First-principles data

According to DFT-HSE06, HgIn4As4S [R3m] has an energy of formation of -0.35 eV/atom.
At the PET-MAD-S 1.6 (machine-learned potential) level, monoclinic Ti₄As₄TeSe₃ [#5] shows an energy of formation of -0.93 eV/atom.
According to WC, tetragonal V₂TiZrSi₂ [#99] (remark: doubtful: it includes the strain energy of another functional's geometry) has an energy of formation of -0.73 eV/atom.
At the MS0 level, hexagonal SnCuLu [#186] shows an energy of formation of -0.64 eV/atom.
According to SCAN, monoclinic sodium lanthanum titanate [#12] (remark: doubtful: it includes the strain energy of another functional's geometry) has an energy of formation of -3.31 eV/atom.
At the r2SCAN+SOC level, Zr6CdAg [Pm-3] shows an energy of formation of -0.06 eV/atom.
At the AM05 level, monoclinic AlWO₄ [#14] shows an energy of formation of -2.34 eV/atom.
At the DFT-r2SCAN level, trigonal HfGa₂CdO₆ [#164] (remark: doubtful: it includes the strain energy of another functional's geometry) shows an energy of formation of -2.36 eV/atom.
At the SevenNet-l3i5 (machine-learned potential) level, Ca4PbO5 [I4/m] shows an energy of formation of -2.52 eV/atom.
According to r2SCAN+SOC, tetragonal Ru₂LaAs₂ [#139] has an energy of formation of -0.87 eV/atom.
In experiments on KCN (Fm-3m), the formation enthalpy is -113 kJ/mol (298 K). According to PET-OMat-S (machine-learned potential), monoclinic potassium cyanide [#9] has an energy of formation of -0.36 eV/atom.
According to DFT-PBEsol, tetragonal TiZrGe [#139] has an energy of formation of -0.81 eV/atom.
At the DFT-PBEsol level, Li4BaN2 [I41/amd] shows an energy of formation of -0.48 eV/atom.
According to PET-OMAD-S (machine-learned potential), hexagonal Rh₃Ru₃MoTa [#187] has an energy of formation of -0.30 eV/atom.
According to r2SCAN-L, CaVB4 [P6/mmm] has an energy of formation of -0.50 eV/atom.
According to DFT-PBEsol, hexagonal NbZr₃C₂N₂ [#187] has an energy of formation of -1.28 eV/atom.
According to PET-MAD-S 1.6 (machine-learned potential), rhombohedral ZnHgCa₂Se₄ [#160] has an energy of formation of -1.22 eV/atom.
According to DFT-r2SCAN, trigonal VNbTa₄C₃ [#156] has an energy of formation of -0.66 eV/atom.
At the DFT-r2SCAN level, tetragonal RaTe₃ [#113] shows an energy of formation of -1.03 eV/atom.
At the DFT-HSE06 level, MgCu2SiS2Se2 [Fmm2] shows an energy of formation of -0.76 eV/atom.
At the DFT-r2SCAN level, trigonal BeCaSbH [#156] shows an energy of formation of -0.67 eV/atom.
According to DFT-HSE06, orthorhombic InZr₄Sc [#65] has an energy of formation of -0.19 eV/atom.
At the vdW-DF-cx level, trigonal ScInNa₂S₄ [#164] shows an energy of formation of -1.58 eV/atom.
At the BEEF-vdW level, cubic CuPt₇ [#225] shows an energy of formation of -0.07 eV/atom.